Ba3Al2Sn2 [Immm] by BEEF-vdW => mean density of states in a window of roughly ±0.2 eV centred on E<sub>F</sub> 0.369 states/eV per atom
MgZn<sub>5</sub>S<sub>3</sub>Te<sub>3</sub> [P3m1, No. 156], Sb at the S position (site 1 of 3), 1 in 9 by HSE06 => theoretical largest gap near E<sub>F</sub> 1.228 eV, theoretical energy gap between occupied and unoccupied states 0.000 eV
La<sub>2</sub>PdAu<sub>3</sub>Ge<sub>4</sub> [P4mm, No. 99] by BEEF-vdW => mean density of states in a window of roughly ±0.4 eV centred on E<sub>F</sub> 0.412 states/eV per atom
K<sub>2</sub>NaInBr<sub>4</sub> [P2/m, No. 10], Pb at the Na position, 1 in 4 by r²SCAN+rVV10 => total magnetization of the cell 1 Bohr magnetons, maximum local spin moment 0.395 Bohr magnetons